NbCo (Pnma), (001) surface, 10.0 Å film; GAM; WF 3.86 eV
Sc6MnAs2 (P-62m), (10-10) surface, 18.7 Å film; HISS; WF 2.80 eV
AuIn2Sn2Sb (R-3m), (11-20) surface, 5.4 Å film; r2SCAN+SOC; WF 4.04 eV
CoSSe (P3m1), atomically thin sheet, 3L; r2SCAN (remark: doubtful); WF 5.61 eV
Cu<sub>6</sub>Ni<sub>5</sub>Rh(001) surface (P2/m), slab thickness = 18.4 Å; PBEsol; WF 5.11 eV
Mo<sub>4</sub>Nb(010) surface (Fmmm), slab thickness = 4.5 Å; HISS; WF 4.62 eV
Pd<sub>2</sub>Y<sub>3</sub>(100) surface (P4/mbm), slab thickness = 3.8 Å; r2SCAN+D3(BJ); WF 3.13 eV
Cs<sub>2</sub>SiZn(010) surface (Cmcm), slab thickness = 7.8 Å; HSE06; WF 2.01 eV
B<sub>4</sub>FeTa(11-20) surface (P6/mmm), slab thickness = 4.6 Å; r2SCAN (remark: doubtful: the cells may be in different spin or electronic states, so their differences needn't come from the stated change); WF 4.99 eV
MnTa<sub>3</sub>(110) surface (P4/mmm), slab thickness = 6.6 Å; HSE06; WF 4.73 eV
Co<sub>2</sub>Hf<sub>2</sub>Zn(010) surface (Immm), slab thickness = 10.3 Å; HSE12; WF 3.79 eV
Ni3AuBi8 (R-3), (0001) surface, 3.7 Å film; r2SCAN; WF 3.93 eV
FeMnSn<sub>4</sub>(100) surface (I422), slab thickness = 9.7 Å; r2SCAN (remark: doubtful); WF 4.38 eV
Ag<sub>7</sub>Pd<sub>2</sub>(10-10) surface (P-31m), slab thickness = 4.3 Å; r2SCAN+SOC (remark: doubtful); WF 4.29 eV
Zr2Nb, (100) film, about 8 Å thick, with V for the outermost Nb; HSE06; WF 3.24 eV
InPt<sub>8</sub>(100) surface (I4/mmm), slab thickness = 8.4 Å; HSE12s; WF 5.26 eV
Mg4HfAg5 (P4/mmm), (110) surface, 9.0 Å film; HSE06; WF 3.96 eV
ZrTa2WC4 (I-4m2), (100) surface, 8.9 Å film; PBEsol; WF 3.58 eV
Ca3PdIn3Sn2 (P-62m), (10-10) surface, 6.5 Å film; PBEsol; WF 3.71 eV
Sc6Ga2N (Fm-3m), (111) surface, 5.0 Å film; PBEsol; WF 3.91 eV
AlO<sub>4</sub>W(010) surface (P2<sub>1</sub>/c), slab thickness = 6.8 Å; TM; WF 4.49 eV
BaCd, (110)-oriented slab, ≈9 Å thick, Ba → Ca substitution at the outermost Ba sites; PBEsol; WF 3.14 eV
Cu<sub>4</sub>RuY<sub>5</sub>, (110)-oriented slab, ≈7 Å thick, Cu → Au substitution at the outermost Cu sites; optPBE-vdW; WF 3.71 eV
Se<sub>4</sub>SnTa (C2/m), atomically thin sheet, 3L; r2SCAN+D3(BJ) (remark: doubtful); WF 5.37 eV